Calculated properties

compound; symmetry; case; functional; remark; result
Pca2_1 ZrO₂:(La,Gd) with 3.12% La and 3.12% Gd on the cation sublattice and 1.56% charge-compensating V_O on the O sublattice; -; stress-free, one Zr₃₀LaGdO₆₃ SQS, monodomain, 1 = long axis, 3 = polarization direction with fluorite as the nonpolar reference; DFT-HSE06; not checked against measurements; "e33 piezoelectric coefficient -1.45 C m⁻²; e31 piezoelectric coefficient -1.82 C m⁻²; e32 piezoelectric coefficient -1.89 C m⁻²; e15 piezoelectric coefficient -0.30 C m⁻²; e24 piezoelectric coefficient 0.60 C m⁻²"
a-InGaZnO (In:Ga:Zn = 4:1:1); -; "O atom (bonded to 2 In, 1 Ga and 1 Zn; 3.93 Å from the defect) at an O vacancy holding two H (charge 0; as two H on metals; the missing O was bonded to 3 In and 1 Zn; nearest metals In at 2.1 Å, In at 2.1 Å, In at 2.1 Å, In at 3.3 Å and In at 3.8 Å)"; DFT-r2SCAN; "not checked against measurements; a learned potential made the glass; includes a lasting rearrangement of the glass; with the core hole its sign may differ"; "initial-state O 1s binding energy relative to the average for oxygen in the defect-free film -0.06 eV; initial-state contribution to the O 1s binding energy shift, referenced to the same atom with no defect present 0.01 eV"
aqueous conversion of [Hf(C2O4)(OH)4]²⁻ (distorted octahedral, singlet, ligand bound by 2 carboxyl O) to [Hf(C2O4)(OH)4(H2O)]²⁻ (pentagonal bipyramidal, singlet, ligand bound by 2 carboxyl O); -; "balanced by liquid water; ligand, in any protonation state: oxalate"; ωB97M-V/SMD//B3LYP-D4 with no outer waters; not checked against measurements; standard-state Gibbs free energy change (25 °C) 22.3 kJ/mol
ferroelectric orthorhombic (Pca2_1) ZrO₂ with 1.56% uncompensated oxygen vacancies (per O site); -; (111) epilayer, biaxial strain ε∥ = 0%, cell contents Zr₃₂O₆₃; DFT (LDA); not checked against measurements; "average clamped static dielectric constant 24.5; static relative permittivity εr along the film normal at constant strain 24.7; mean electronic dielectric constant 5.78; long-axis (a) static dielectric constant, strain-clamped 21.5; ε22^S (static) 26.7; static dielectric constant parallel to the polarization axis c at constant strain 25.5"
freestanding (011)-oriented HfO₂ thin film 8 cation layers thick, cut from the ferroelectric orthorhombic Pca2_1 phase; -; polar axis [001], H₂O-covered surfaces (5 H₂O/37 Å² each); r2SCAN on r2SCAN+rVV10 geometries; not checked against measurements; total energy of the corresponding bulk phase relative to the bulk m-phase (P21/c) 61.7 meV per cation
bare a-InGaZnO₄ surface; -; intact adsorbed C2H4, at a coverage of 0.86/nm²; r2SCAN on r2SCAN+rVV10 geometries; "one small patch, and a learned potential made the glass; a bond of the surface opens"; adsorbate-induced VL shift vs. the surface before adsorption -0.21 eV
AlN; P63mc; cleavage through a sheet of Ga on Al sites in the (10-10) plane, wurtzite structure, 1.62 Ga per nm² or 1 per 4 primitive cells of the plane, neutral cell, cut between atomic planes 1.79 Å apart, with Al and N outermost on both sides; r2SCAN+rVV10 on r2SCAN geometries; not checked against measurements; "rigid ΔW_sep per Ga atom (doped minus pure crystal) -0.43 eV; rigid-block cohesive strength estimated at the separation of maximum traction in r2SCAN 44.9 GPa; estimated change in peak cohesive stress (σ_max − σ_max,pure)/σ_max,pure at the r2SCAN peak-traction opening -0.9 %"
C; Fd-3m; interstitial Cr, in the growth that favours it most, with chemical potentials relative to the elements of -0.08 eV for Cr; r2SCAN with HSE06 band edges; "a lower state may be missing; not checked against measurements"; "formation energy (charge +1, Fermi level at VBM) 14.16 eV; formation energy (charge 0, Fermi level at VBM) 15.49 eV; formation energy (charge -1, Fermi level at VBM) 19.29 eV; formation energy (charge -2, Fermi level at VBM) 24.54 eV; defect formation energy E^f for a mid-gap Fermi level 15.49 eV"
aqueous-phase Si–Cl hydrolysis of SiCl₃-Cl by H2O; -; extra explicit H2O: 3, medium: pure water, mechanism: associative; ωB97M-V/C-PCM//B3LYP-D4; this method missed its lab check; "Gibbs free energy of activation ΔG‡ at 25 °C for the greatest climb from the reactants or any previously reached minimum 47.8 kJ/mol; common logarithm of the transition-state theory (TST) rate per bond per second in pure water at 25 °C 4.4"
one Fe adatom on free-standing monolayer 1H-MoS₂ with a 21.8° pentagon-heptagon tilt boundary containing Mo-Mo bonds; -; as adsorbed; r2SCAN+rVV10; this method missed its lab check; atom-to-midplane distance of the sheet 1.40 Å
N_O in amorphous In-Ga-Zn-O (In:Ga:Zn = 1:2:1); -; at an O site originally bonded to Ga at 1.84 Å, Zn at 1.88 Å, Ga at 1.88 Å, Fermi level at the conduction band minimum, against ½N2 and ½O2; HISS; "a learned potential made the glass; not checked against measurements, and a related check on crystals missed; one site in one model; may include the glass's own relaxation"; "energy of formation for charge state +1 5.13 eV; energy of formation for charge state -1 3.30 eV"
dication [Ru(C₃H₆NO₂)(H₂O)₄]²⁺ in water; -; "octahedral, doublet, ligand bound by 1 amine N and 1 carboxyl O; ligand, in any protonation state: β-alaninate"; ωB97M-V/SMD//B3LYP-D4 with no outer waters; -; "highest occupied MO energy -9.947 eV; orbital energy of the possibly diffuse LUMO -1.337 eV; continuum solvation free energy ΔG_solv -1031.2 kJ/mol; magnitude of the dipole moment with the center of mass as origin 22.08 D"